Crystal & Symmetry & Case & Theory & Result \\
\hline
Ca2BeSi3 & P6/mmm & (11-21) surface & r²SCAN & surface energy 1.05 J/m2 \\
O₄PdSr₃ & Pbam & - & r²SCAN & volume 16.5 Å³/atom \\
Ba₃Bi₆CaMg₅ & P31m & - & r²SCAN & shear modulus 22 GPa; Young's modulus 54 GPa \\
In₄S₃ & C2/m & - & HSE06 & computed band gap 1.72 eV \\
Al₂Ni & Fm3̄m & - & r²SCAN & logarithmic mean energy of the phonons that couple in r2SCAN 24.0 meV; product of λ and the phonons' mean square energy in r2SCAN 267 meV² \\
NaIn2S3 & Immm & (010) surface & r²SCAN+rVV10 & work function 3.62 eV \\
CuGe₃Hf₅ & P6₃/mcm & - & a learned potential, on a structure that the potential relaxed and DFT didn't & volume by a learned potential, on a structure that it relaxed and DFT didn't 17.92 Å³ per atom; formation energy by a learned potential, on a structure that it relaxed and DFT didn't -0.631 eV per atom; energy above rivals by a learned potential, on a structure that it relaxed and DFT didn't 59 meV per atom \\
Mg2Ni2Al2O9 & P-3c1 & - & r²SCAN & computed band gap 1.54 eV \\